| Crystal | Space group | System | Method | Remark | Result | experiment |
|---|---|---|---|---|---|---|
| InGa2Al3As4P2 | P1, No. 1 | - | DFT (PBEsol) | - | hole mass (harmonic mean over directions) 0.179 m_e; energy of mixing from InGa2Al3As6 and InGa2Al3P6 in the P1 structure 9.059 meV/atom | - |
| ordered Ge0.125Si0.875 | R3, No. 146 | Ge_Si (q = 0) defect (site 1 of 3), 32-atom simulation cell, Si-rich chemical potentials | DFT (PBE) | - | formation energy -1.27 eV | - |
| WSeTe | P6_3mc, No. 186 | As_Te defect, substitution level 1/8 | DFT (PBE) | - | theoretical widest gap near the Fermi level 0.554 eV; theoretical gap between filled and empty levels 0.000 eV | - |
| MnZn | Pm-3m, No. 221 | (110) slab, thickness t = 4.2 Å | DFT (LDA) | not the ground state | surface energy 2.51 J/m² | - |
| BeMg2S2Se | P3m1, No. 156 | V_Be (q = 0) defect, supercell of 24 atoms | revPBE | - | net spin moment of the cell 1.965 μB; largest spin moment on one atom 0.317 μB | - |
| Co2PdPt3Ni2 | Amm2, No. 38 | - | EAM (force field) | - | volume 12.8 Å³ per atom | - |
| GeSSe | P2/m | sheet, 2 layers | PBE+D3(BJ) | - | work function 5.67 eV | - |
| Heusler MnNi2Sn | - | (110) slab, thickness t = 8.4 Å | DFT (PBE) | - | density of states within about 0.2 eV of the Fermi level 0.637 states/eV per atom; spin polarisation near the Fermi level -29.32 %; largest spin moment on one atom 3.777 μB | - |
| Pt4Ni4Ge3Si5 | Pm, No. 6 | Fe_Ni defect (next to 4 Pt and 6 Si), substitution level 1/8 | MACE-MPA-0 (machine-learned potential) | - | substitution energy 0.09 eV | - |
| Ag2CO3 | P21/m | (001) surface, 14.8 Å film | DFT (r2SCAN) | - | theoretical smallest direct gap 1.161 eV | - |
| LaIrP | I4_1md, No. 109 | (110) slab, thickness t = 4.4 Å | DFT (PBEsol) | - | mean distance to the nearest neighbour 2.447 Å; distance between the film's outermost nuclei 2.991 Å; shortest distance between two atoms 2.217 Å | - |
| B11 TiCu | - | (101) slab, thickness t = 13.8 Å | DFT (PBE) | - | mean distance to the nearest neighbour 2.587 Å; distance between the film's outermost nuclei 12.86 Å; shortest distance between two atoms 2.490 Å | - |
| Ni | Fm-3m, No. 225 | (110) slab, thickness t = 6.2 Å | DFT (PBEsol) | doubtful: it includes the strain energy of another functional's geometry | surface energy 3.11 J/m² | Ni (Fm-3m): mean surface energy 1.82 J/m² |
| Mg4ZnO5 | C2/m | neutral O vacancy (next to 4 Mg and 2 Zn), 30-atom cell | DFT (LDA) | - | theoretical widest gap near the Fermi level 2.804 eV; theoretical gap between filled and empty levels 2.804 eV | - |
| NiAs-type PdSb | - | (10-10) slab, thickness t = 10.5 Å | DFT (LDA) | - | surface energy 0.98 J/m² | - |
| FeB-type HfSi | - | (100) slab, thickness t = 10.2 Å | DFT (r2SCAN) | - | work function 2.69 eV | - |
| BiTaS2Se2 | Cm, No. 8 | 2D sheet, 1-layer | PBE+D3(BJ) | - | work function 5.57 eV | - |
| SrAl2Si2 | P-3m1 | Zn substituting for Al, 1 in 12 | DFT (r2SCAN) | - | substitution energy 0.49 eV | - |
| InGaPSb | Pmm2 | neutral Li interstitial, 32-atom cell, from the pure elements | DFT (PBEsol) | - | formation energy -0.35 eV | - |
| La5YO9 | P3m1, No. 156 | V_La (q = 0) defect (site 5 of 5), supercell of 45 atoms | DFT (PBE) | - | mean outward shift of the defect site's first shell of neighbours 0.353 Å; largest shift of a host atom 0.699 Å | - |
| Ge4Te3Se | - | sheet | HSEsol | - | ionization potential 4.63 eV | - |
| zinc-blende SnC | F-43m, No. 216 | - | WC | - | theoretical band gap 0.82 eV | - |
| CdSO4 | Cmcm, No. 63 | - | DFT (r2SCAN) | - | density 4.729 g/cm³; mean distance to the nearest neighbour 1.606 Å; lattice constant a 6.788 Å; lattice constant b 6.314 Å; lattice constant c 6.831 Å; mean distance from Cd to its 6 nearest neighbours 2.388 Å | CdSO4 (Pmn21): density 4.691 g/cm³ (given as specific gravity) |
| hexagonal MoP | - | (11-20) slab, thickness t = 6.5 Å | RPBE | doubtful: it includes the strain energy of another functional's geometry | surface energy 2.12 J/m² | - |
| TiMoS2Te2 | P-6m2 | Br substituting for S, 1 in 8 | rev-vdW-DF2 | doubtful | density of states within about 0.4 eV of the Fermi level 0.727 states/eV per atom | - |
| Ge4H | - | 2D sheet, fluorine replacing the outermost hydrogen | DFT (PBEsol) | - | work function 7.14 eV | - |
| ordered ZrSi0.5Ge0.5 | P2_1/m, No. 11 | (010) slab, thickness t = 5.8 Å | rev-vdW-DF2 | - | work function 3.98 eV | - |
| cubic GaP | - | (110) slab, thickness t = 5.8 Å | HSE06@PBE | - | theoretical smallest direct gap 1.603 eV | bulk GaP (F-43m): smallest direct gap 2.78 eV (298 K, at zone centre) |
| Si4Ge3C | P-43m, No. 215 | - | AM05 | - | density of states within about 0.4 eV of the Fermi level 0.097 states/eV per atom | - |
| HfSiO4 | I4_1md, No. 109 | - | DFT (PBEsol) | - | density 7.395 g/cm³; mean distance to the nearest neighbour 1.808 Å; lattice constant a 6.381 Å; lattice constant c 5.968 Å; mean distance from Si to its 6 nearest neighbours 1.843 Å; mean distance from Hf to its 6 nearest neighbours 2.050 Å | HfSiO4 (hafnon, zircon type, I41/amd): density 7 g/cm³ |
| ordered Si0.5Ge0.5 | P6_3mc, No. 186 | V_Si (q = 0) defect (site 1 of 2), supercell of 32 atoms | DFT (PBEsol) | - | mean outward shift of the defect site's first shell of neighbours -0.543 Å; largest shift of a host atom 1.986 Å | - |
| HgMg3S2Te2 | P3m1, No. 156 | (11-20) slab, thickness t = 10.8 Å | PET-OMat-S+D3(BJ) (machine-learned potential) | - | surface energy 0.37 J/m² | - |